Calculated properties

When Zr2CrWTa4C8 (#2) is calculated with MACE-MPA-0 (machine-learned potential), the V/N is 11.2 Å³/atom. When Ir2As2TeSe (#4) is calculated with HSE06, the V/N is 18.5 Å³/atom.